DFT results

With SevenNet-l3i5 (machine-learned potential), we obtain for TiNi₅ (space group Cmmm, No. 65) (remark: without LO-TO splitting) a highest optical phonon frequency at Γ of 272 cm-1.